DFT results

crystal	space group	case	theory	remark	E_form [eV]
TiMo₃Ge₇Si	Pm	Ti_Mo[0] (site 3 of 3), 24-atom cell, μ_i = μ_i(pure element)	HSE06	doubtful: it includes the strain energy of another functional's geometry	-0.08
Mo₃VSe₈	Pmm2	Va_Mo[0] (site 3 of 3), 24-atom cell, μ_i = μ_i(pure element)	r2SCAN+rVV10	-	5.59
Sb₆S₂Se₃Te₄	P1	Sb_S[0] (site 1 of 2), 30-atom cell, μ_i = μ_i(pure element)	HSE06+D3(BJ)	doubtful: it includes the strain energy of another functional's geometry	1.23
Ta3V7Ge6	P-62m	neutral Ta-on-V antisite (5-fold site), 32-atom cell, from the pure elements	PBEsol	-	-0.13
Ir2RhCo4Ni	P4/mmm	neutral Rh-on-Ni antisite, 32-atom cell, from the pure elements	MACE-MPA-0 (machine-learned potential)	-	0.03
Zr₃Ru₄Ga	R3̄m	Ga_Ru[0] (14-fold site), 32-atom cell, μ_i = μ_i(pure element)	HSE06	doubtful: it includes the strain energy of another functional's geometry	0.73
Pt11Al5	P2/m	neutral Pt vacancy (site 1 of 7), 32-atom cell, Pt-rich	mBEEF	doubtful: it includes the strain energy of another functional's geometry	2.30
Zr₄Ru₇Ge₆	Im3̄m	Va_Ru[0] (12-fold site), 34-atom cell, μ_i = μ_i(pure element)	PET-OMat-S (machine-learned potential)	-	1.49
BaCrSeO₆	C2	Cuᵢ[0], 27-atom cell, μ_i = μ_i(pure element)	MS0	doubtful: it includes the strain energy of another functional's geometry	0.08
CoC₄N₂H₄Cl₂	-	C_Cl[0] in a sheet, 26-atom cell, μ_i = μ_i(pure element)	r2SCAN+rVV10	doubtful: the reference from which the result counts may be unsound	4.90
In5AlN5As	P3m1	neutral In vacancy (site 4 of 5), 36-atom cell, from the pure elements	r2SCAN+rVV10	doubtful: a label or description may not fit the structure that was computed	-0.57
HfZr₄C₅	C2/m	Va_C[0] (site 3 of 3), 30-atom cell, μ_i = μ_i(pure element)	PBEsol	-	0.96
ScZr₄In₅	P4/mmm	Cᵢ[0], 40-atom cell, μ_i = μ_i(pure element)	OFR2	doubtful: it includes the strain energy of another functional's geometry	0.00
Mg₄IrPtSi₂	P6̄m2	Va_Pt[0], 32-atom cell, μ_i = μ_i(pure element)	PBEsol	doubtful	4.19
Ca₂MgPd₄Sb₃	P4̄m2	Mg_Pd[0] (site 2 of 3), 30-atom cell, μ_i = μ_i(pure element)	MACE-MPA-0 (machine-learned potential)	-	0.27
Al₈PAs₇	R3	Pᵢ[0], 64-atom cell, μ_i = μ_i(pure element)	LDA	doubtful: it includes the strain energy of another functional's geometry	1.90
Co₄PtAl₅	P4/mmm	Co_Al[0] (site 3 of 3), 40-atom cell, μ_i = μ_i(pure element)	PBEsol	-	1.97
Ga₇PAs₄Sb₂	C2	As_Sb[0] (site 2 of 2), 28-atom cell, μ_i = μ_i(pure element)	r2SCAN+SOC	doubtful: it includes the strain energy of another functional's geometry	-0.60
In₃N₂P	P1	Pᵢ[0], 24-atom cell, μ_i = μ_i(pure element)	HSE06	-	2.51
La₂RhPtP₂	P3m1	Va_Rh[0], 54-atom cell, μ_i = μ_i(pure element)	HSE06	doubtful: it includes the strain energy of another functional's geometry	1.30
SrLaRu₂Ge₂	P4mm	Ru_La[0], 24-atom cell, μ_i = μ_i(pure element)	HSE06	doubtful: it includes the strain energy of another functional's geometry	4.28
MoPtNi4	F-43m	neutral Pt vacancy, 24-atom cell, from the pure elements	MS0	doubtful: it includes the strain energy of another functional's geometry	3.11
TiTe2	R-3m	neutral Te vacancy, 36-atom cell, Ti-rich	HSE06+D3(BJ)	doubtful: it includes the strain energy of another functional's geometry	1.59
SrTi₂Nb₂O₆	P4/mmm	Va_O[0] (4-fold site), 33-atom cell, μ_i = μ_i(pure element)	HSE06	doubtful: it includes the strain energy of another functional's geometry	6.37